{"compound": "trigonal Pb₃SSe₂", "space_group": "P-3m1", "method": "TASK", "remark": "doubtful", "electron effective mass m* [m_0]": 0.19}
{"compound": "trigonal Zn₂Cd₄SeTe₅", "space_group": "P3m1", "method": "DFT-HSE06", "electron effective mass m* [m_0]": 0.11}
{"compound": "orthorhombic Cs₂CaClI₃", "space_group": "Immm", "method": "r2SCAN-L", "electron effective mass m* [m_0]": 0.61}
{"compound": "orthorhombic CsNaMg₂SbAs", "space_group": "Imm2", "method": "DFT-PBEsol", "electron effective mass m* [m_0]": 0.14}
{"compound": "cubic MgTlBi", "space_group": "F-43m", "method": "mBJ", "electron effective mass m* [m_0]": 0.25}
{"compound": "monoclinic ordered Ga₀.₅Al₀.₅Sb", "space_group": "P2₁/m", "method": "MS2", "remark": "doubtful", "electron effective mass m* [m_0]": 0.20}
{"compound": "AlSiO3", "space_group": "P-31m", "method": "DFT-r2SCAN", "remark": "doubtful", "electron effective mass m* [m_0]": 2.42}
{"compound": "rhombohedral Ca₂CdWO₆", "space_group": "R3", "method": "DFT-r2SCAN", "electron effective mass m* [m_0]": 1.29}
{"compound": "LiCaYF6", "space_group": "P3", "method": "DFT-PBEsol", "electron effective mass m* [m_0]": 0.71}
{"compound": "trigonal ordered MgSe₀.₁₂₅Te₀.₈₇₅", "space_group": "P3m1", "method": "DFT-HSE06", "electron effective mass m* [m_0]": 0.26}
{"compound": "tetragonal Ba₂MgS₂BrCl", "space_group": "I4mm", "method": "DFT-HSE06", "electron effective mass m* [m_0]": 0.75}
{"compound": "orthorhombic MgSiPAs", "space_group": "I2₁2₁2₁", "method": "TASK", "electron effective mass m* [m_0]": 0.34}
{"compound": "CsCu3Se2", "space_group": "P-3m1", "method": "vdW-DF3-opt2", "electron effective mass m* [m_0]": 0.63}
{"compound": "LiMgInO3", "space_group": "Imm2", "method": "rSCAN", "electron effective mass m* [m_0]": 0.33}
{"compound": "tetragonal Na₂AgAsTe₄", "space_group": "I-4", "method": "BEEF-vdW", "remark": "doubtful", "electron effective mass m* [m_0]": 1.04}
{"compound": "orthorhombic NaKAuP", "space_group": "Ama2", "method": "DFT-HSE06", "electron effective mass m* [m_0]": 0.33}